First-principles data

Task: estimate the rev-vdW-DF2 result for the Al(C2H5)3* → Al(C2H5)2* + C2H5* step on a mixed Al/Ni-terminated NiAl(110) slab carrying 1.2 co-adsorbed iPr-amd per nm² (1.64 nm² cell, iPr-amd: N,N'-diisopropylacetamidinate) (remark: this method missed its lab check on clean surfaces' barriers; an earlier saddle may be higher).
Answer: Ea,app (from the gas-phase reactant) -0.34 eV

Q: What does RPBE on rescaled r2SCAN geometries give for a freestanding 1.94 nm thick membrane with (001) surface orientation, made of Al3Zr (zirconium trialuminide) (I4/mmm) (13-atomic-layer D023 slab, both terminations Al, each cut 2.14 Å above the adjacent Al/Zr layer below it, 300 K, in-plane current along [110]) (remark: not checked against measurements)?
A: The ballistic electrical conductance per unit width with a rigid -0.2 eV shift of the Fermi level is 10.0 G₀/nm, the ballistic electrical conductance per unit width with a rigid -0.1 eV shift of the Fermi level is 11.8 G₀/nm, the ballistic electrical conductance per unit width with a rigid +0.1 eV shift of the Fermi level is 13.7 G₀/nm and the ballistic electrical conductance per unit width with a rigid +0.2 eV shift of the Fermi level is 13.7 G₀/nm.

Task: estimate the HSE06 on r2SCAN geometries result for a Ga atom (bonded to 4 O; 2.46 Å from the defect) at interstitial H (charge +1; as a hydroxyl; nearest metals Ga at 2.5 Å, In at 2.7 Å, In at 2.9 Å, Zn at 3.1 Å and Ga at 3.1 Å) in amorphous In-Ga-Zn oxide (In:Ga:Zn = 2:3:1) (remark: such values missed their lab check; a learned potential made the glass).
Answer: ⁷¹Ga C_Q -26.2 MHz

Task: estimate the HSE06 ΔSCF on r2SCAN+rVV10 geometries result for a surface Ga atom (bonded to 5 O; 4.8 Å below the adsorbate-free surface's top heavy atom) beside the adsorbed product of the step O-H* + O-Ta(NMe2)4* → (O)2Ta(NMe2)3* + HNMe2 (earlier: Ta(NMe2)5 binds at O-H and loses NMe2 as HNMe2) on amorphous InGaZnO4 bearing 6.9 OH groups per square nanometer (θ = 0.86 nm⁻²) (remark: its lab check passed, but had no case like this; one small patch, and a learned potential made the glass; the surface is metastable, as it has a lower form; its calibration, in a metal, may not carry over; the product may have lower forms).
Answer: BE(Ga 2p3/2) relative to E_vac of the surface prior to adsorption (single-line experimental calibration) 1121.89 eV

Q: What does PBE0-D3(BJ)/SMD//B3LYP-D4 give for the aqueous cleavage of the Ge-Ge bond of Ge(OH)2-Ge on an edge of a ten-atom cage cut from germanium and capped with H, as on a (100) face (a cluster model of germanium) by OH⁻ (3 further explicit waters, etchant at 1 mol/L, associative path) (remark: this method missed its lab check; the change with temperature is unreliable; ωB97M-V's barriers for Ge and SiGe are far above those from measured etch rates)?
A: The base-10 logarithm of the per-bond Eyring rate in s⁻¹ at 80 °C and an etchant concentration of 1 mol L⁻¹ is 0.2.

Q: What does r2SCAN with HSE06 band edges give for Ba on the Al site (BaAl) in Al3N4Y (Cm) (ordered alloy, substitution at a 2a site surrounded by 4 nitrogen atoms on average 1.96 Å away, grown to best favour this substitution, with barium and aluminum chemical potentials of -0.48 and -2.23 eV referenced to the pure elements) (remark: the host itself is unstable; the chemical potentials are unsure; not converged with the cell's size; not checked against measurements)?
A: The ΔEf(q = -1) with the Fermi energy at the VBM is 3.02 eV and the energy of defect formation with the Fermi level at the gap centre is 1.17 eV.

Q: What does rev-vdW-DF2 give for an ordered monolayer of the carboxylic acid C7H6O2 (R-COOH → RCOO* + H*, R = phenyl, H* on a surface anion) on bare RuO2(110) (3.4 molecules per nm², 2 per cell) (remark: this kind of calculation missed its lab check; r2SCAN+rVV10's magnetism here may be an artefact; such tilts were far too large; without spin, though the layer may be magnetic)?
A: The mean tilt angle θ of the tails relative to the surface normal is 23 °.

Q: What does collision-limit rate theory on ωB97M-V//ωB97X-D3(BJ) give for the gas-phase proton-transfer reaction Hf(OH)F3 + H2O → Hf(OH)2F2 + HF (remark: this method missed its lab check on rates; no saddle was found, and the real rate may be far lower)?
A: The log₁₀ of the upper-bound fraction of reactive collisions at 100 °C (infinite-pressure limit) is -6.1, the log₁₀ of the upper-bound fraction of reactive collisions at 200 °C (infinite-pressure limit) is -4.7, the log₁₀ of the upper-bound fraction of reactive collisions at 300 °C (infinite-pressure limit) is -3.8 and the log₁₀ of the upper-bound fraction of reactive collisions at 400 °C (infinite-pressure limit) is -3.2.

Q: What does TASK give for an N dangling bond (backed by three Ga) near the interface of Si3N4 on GaN(1-100) (distance from interface 2 into the GaN: 1.1 Å) (remark: one site in one model; the same calculation in HSE06 failed its lab check on Si and SiC)?
A: The thermodynamic charge transition level ε(0/-1) referenced to the GaN valence band maximum is 1.04 eV.

Task: estimate the G0W0@ωB97X-D3(BJ)//ωB97X-D3(BJ) result for gaseous RhH(PF3) (name: hydrido(trifluorophosphine)rhodium) (remark: not checked against measurements).
Answer: binding energy of occupied level 1 counted down from the HOMO, degenerate levels counted once 7.9 eV, binding energy of occupied level 2 counted down from the HOMO, degenerate levels counted once 8.7 eV, binding energy of occupied level 3 counted down from the HOMO, degenerate levels counted once 9.3 eV, binding energy of occupied level 4 counted down from the HOMO, degenerate levels counted once 9.9 eV, binding energy of occupied level 5 counted down from the HOMO, degenerate levels counted once 12.4 eV and binding energy of occupied level 6 counted down from the HOMO, degenerate levels counted once 13.5 eV

Task: estimate the HISS result for the Zr-S pair (ZrSi–SO) in low quartz (silica) (spin-polarized, total moment 0 μB at charge state +2 and 1 μB at charge state +1, not the lowest-energy structure but a metastable one at charge state +1) (remark: it has rearranged away from the named sites; a lower electronic state was found; one vibration describes it poorly; such values missed their lab check).
Answer: SHR in charge state +2, from the geometry of charge state +1 86, 1D effective phonon energy ħΩ, charge +2, +2/+1 CCD 34 meV, SHR in charge state +1, from the geometry of charge state +2 200 and 1D effective phonon energy ħΩ, charge +1, +2/+1 CCD 18 meV

Task: estimate the r2SCAN+rVV10 result for the reaction O-H* + Sn(OMe)4 → O-Sn(OMe)3* + MeOH (first ligand exchange) on hydroxylated rutile SnO2(110), with 4.7 terminal OH and 4.7 bridging OH per nm² (1.29 nm² cell) (remark: not checked against measurements; other bonds change too; sensitive to the slab's thickness).
Answer: binding energy before reaction (negative if bound) -1.99 eV, reaction energy from separated reactants to separated products -0.79 eV, reaction energy from separated reactants to adsorbed products, before desorption -1.52 eV and E_des of the gaseous product 0.74 eV

Q: What does optB88-vdW//rev-vdW-DF2 give for CH3CH2I adsorbed on Ru(0001) precovered with 1.9 (Cp) per nm² (1.59 nm² cell) (remark: the same calculation in rev-vdW-DF2 missed its lab check on clean surfaces)?
A: The adsorption energy (negative values indicate binding) is -1.26 eV.

Task: estimate the r2SCAN+rVV10 on rev-vdW-DF2 geometries result for an ordered monolayer of the thiol C4H10S (R-SH → RS* + H*, R = butyl, H* on a surface anion) on bare β-Ga2O3(010) (1-molecule cell, 1.46 molecules/nm²) (remark: not checked against measurements; the uncoated surface has a lower, rebuilt form).
Answer: average reaction energy per adsorbate (uncoated surface and gas as reference, negative = favourable) -3.30 eV

Task: estimate the r2SCAN+rVV10 result for Gd-doped, O-deficient tetragonal Hf0.5Zr0.5O2 (P42/nmc) with Gd on 12.5% of cation sites and compensating vacancies on 3.12% of O sites (lattice-matched to the polar phase's (111) plane under 0% biaxial strain, own minimum-energy orientation, cation disorder from a single Hf14Zr14Gd4O62 SQS) (remark: the tetragonal cell is distorted, and is tetragonal only on average; nearer to cubic than to tetragonal).
Answer: average bond length of Gd 2.354 Å

Q: What does DD-PBE0 on HSE06 geometries give for the F-Al pair (F_i–Al_Zr) in monoclinic zirconia (charge -1, spin 1/2, about C1 symmetry, nucleus: Al with 5 O at 1.83 to 2.14 Å, part of the defect, 3.62 Å from the atom with the most spin) (remark: this charge is never the stable one; the isotropic part lacks core polarization)?
A: The isotropic component of the aluminum-27 hyperfine interaction is -0.21 MHz and the ²⁷Al anisotropic hyperfine constant b (A∥ = a + 2b) is 0.31 MHz.

Task: estimate the ωB97X-D3(BJ) result for the gas-phase insertion transition state [Nb(CH3)3Cl2···SiCl2]‡ leading to Nb(SiCl2CH3)(CH3)2Cl2 (on the singlet potential energy surface).
Answer: imaginary frequency magnitude 50 cm⁻¹ and sum of Hirshfeld atomic charges Σq over the fragment from reactant 1 0.01 e

Task: estimate the r2SCAN on HSE06 geometries result for Ga on Al's site next to Si on Al's site in α-Al2O3 (R-3c) (charge 0, spin 1/2, about C3 symmetry, nucleus: O with 1 Si at 1.81 Å and 2 Al at 1.83 to 1.88 Å, 2.36 Å from the atom with the most spin, mean of 3 alike) (remark: this charge is never the stable one; in a test radical the isotropic part was over 25% off the all-electron value).
Answer: isotropic hyperfine interaction with the oxygen-17 nucleus -47.0 MHz and axial component of the ¹⁷O hyperfine tensor, (A∥ − A_iso)/2 -4.92 MHz

Task: estimate the DD-r2SCAN result for Re on the Ga site (ReGa) in zinc-blende gallium phosphide (lowest-energy configuration for each charge state) (remark: not checked against measurements).
Answer: (0/-) charge transition level above the VBM 1.87 eV, pressure coefficient of the (0/-1) transition level relative to the valence band maximum -1 meV/GPa and d(EC − ET)/dp, 0/-1 level -17 meV/GPa

Q: What does RPBE//rev-vdW-DF2 give for O2* dissociation to 2 O* on Rh(111) pre-covered with 9.9 O atoms/nm² (A = 1.01 nm²) (remark: the layer rearranges into a higher form than its reference, and a lower one may exist; the search may have missed a lower arrangement of the layer)?
A: The reverse reaction barrier with respect to separately adsorbed products is 1.88 eV.

Task: estimate the TASK result for near-interfacial oxygen vacancy in the SiO2/Si(001) system (1.1 Å into the a-SiO2 from interface 1) (remark: one site in one model; shallow levels aren't counted).
Answer: defect charge stable across the Si bandgap 0.00 e

Task: estimate the PBEsol ΔSCF on r2SCAN+rVV10 geometries result for an N atom (in C4H12N2Ti; bonded to 2 C and Ti; one of 2 alike) of the adsorbed product of the step Ti(NMe2)3* → Ti(NMe2)2* + NMe2* (earlier: Ti(NMe2)4 dissociates at its bond to NMe2) on adsorbate-free Cu (111) facet (θ = 1.14 nm⁻²) (remark: its lab check passed, but had no case like this; the product may have lower forms; the hole is probably overscreened in this small cell).
Answer: N 1s core-level binding energy relative to EF (calibrated against one experimental peak) 398.23 eV

Task: estimate the r2SCAN result for an O atom (neighbours Ga at 1.84 Å (which has 4 O), Ga at 1.88 Å (4 O), In at 2.15 Å (4 O); 3.6 Å from the defect) at an O vacancy holding one H (charge -1; as H on metal; the missing O was bonded to 1 In and 2 Ga; nearest metals Ga at 1.4 Å, Ga at 1.6 Å, In at 2.4 Å, Ga at 2.8 Å and Ga at 3.4 Å) in amorphous ternary oxide containing indium and gallium in a mole ratio of 1 to 5 (remark: not checked against measurements; a learned potential made the glass; metals trap two of the electrons, and in HSE06 such forms are almost never as stable as charge +1; without the cell's charged background, about 0.2 eV higher per unit of positive charge; with the core hole its sign may differ).
Answer: O 1s binding energy shift in the initial-state approximation, relative to the O mean in the pristine film 0.17 eV and initial-state contribution to the O 1s binding energy shift, referenced to the same atom with no defect present 0.45 eV

Task: estimate the r2SCAN result for one H atom captured by the Si monovacancy in NbSi2 (niobium disilicide) (P6222) (H adjacent to 1 Si and 1 Nb).
Answer: energy quantum of the softest of the three localised hydrogen vibrations with the host held fixed 79 meV, energy quantum of the second-highest of the three localised hydrogen vibrations with the host held fixed 140 meV and highest of the three localised-mode energies of hydrogen (frozen host) 152 meV

Task: estimate the r2SCAN-D4//ωB97X-D3(BJ) result for the gas-phase proton-transfer reaction In(CH3O)Cl2 + CH3OH → In(CH3O)2Cl + HCl.
Answer: ΔH_rxn at 298 K 81.5 kJ mol⁻¹

Task: estimate the HSE06 result for Cl on the S site (ClS) in 2H-molybdenum disulfide (P63/mmc) (net spin moment: 0 μB for charge +1, 1 μB for charge 0) (remark: such values missed their lab check).
Answer: luminescence band width at 0 K for capture of a hole by the defect with charge 0 0.22 eV

Task: estimate the LAK on r2SCAN geometries result for an O atom (bonded to 2 In and 1 Ga; 3.77 Å from the defect) at interstitial H (charge -1; as a hydroxyl; nearest metals Ga at 2.5 Å, In at 2.5 Å, In at 2.9 Å, In at 2.9 Å and Ga at 2.9 Å) in amorphous ternary oxide containing indium and gallium in a mole ratio of 2 to 1 (remark: such values missed their lab check; a learned potential made the glass; metals trap two of the electrons, and in HSE06 such forms are almost never as stable as charge +1; includes a lasting rearrangement of the glass).
Answer: electric quadrupole coupling constant C_Q of the O-17 nucleus 4.81 MHz

Task: estimate the one-shot HSE06 on r2SCAN+rVV10 orbitals and geometries result for a substrate-free HfO2 film 6 cation layers thick, cut parallel to the (-111) plane of the monoclinic P21/c crystal (2 H2O adsorbed on each face and 2 Y for Hf with 1 V_O, all per 44 Å² cell, dopants in the first cation plane at a face) (remark: the same calculation in r2SCAN+rVV10 missed its lab check; includes a lasting rearrangement of the host).
Answer: ΔE_seg of Y from the middle of the slab (favorable if < 0) -0.945 eV per Y

Q: What does CCSD(T)//ωB97X-D3(BJ) give for the gas-phase formation of NiH2 and SiH3Cl from NiHCl and SiH4 via ligand exchange (remark: not checked against measurements; a large T1 diagnostic; a ground state's spin is unsure)?
A: The ΔH_rxn at 298 K is 70.1 kJ mol⁻¹.

Q: What does LAK with a full core hole on r2SCAN geometries give for an O atom (neighbours Ga at 1.88 Å (which has 4 O), Zn at 2.06 Å (4 O), In at 2.15 Å (6 O), In at 2.44 Å (6 O)) in amorphous InGaZnO_x (In/Ga/Zn molar ratio 1/1/2) (undefected host, quenched structure no. 5, broadening width 1 eV, energies corrected to reproduce the experimental peak in ZnO) (remark: such values missed their lab check; a learned potential made the glass)?
A: The photon energy at which the O K-edge absorption cross section first reaches 0.25 Mb is 532.18 eV, the O K-edge absorption centroid position in the 528–548 eV window is 538.16 eV, the O K-edge XAS peak position (1st of 2 peaks) is 534.1 eV and the O K-edge XAS peak position (peak 2 of 2) is 537.0 eV.

Task: estimate the HISS result for an interstitial O2 molecule in amorphous In-Ga-Zn oxide (In:Ga:Zn = 2:1:3) (at a site beside a void where it rests at charge 0 as a triplet O2 molecule, with O bonded to Zn at 2.36 Å, Zn at 2.43 Å, and O bonded to Zn at 2.20 Å, Fermi level at the conduction band minimum, against O2 gas) (remark: a learned potential made the glass; not checked against measurements, and a related check on crystals missed; without dispersion; one site in one model; includes a lasting rearrangement of the glass).
Answer: E_form, charge state -2 -0.68 eV

Q: What does B3LYP-D4/C-PCM give for the third transition state in the aqueous cleavage of the Ge-O bond of Ge(OH)3-OGe(OH)3 (a cluster model of GeO2) by HF2⁻ (1 further explicit water, etchant at 1 mol/L, associative path; at this point: Ge-O breaks)?
A: The Ge–O(leaving group) distance is 2.722 Å and the imaginary frequency magnitude is 69 cm⁻¹.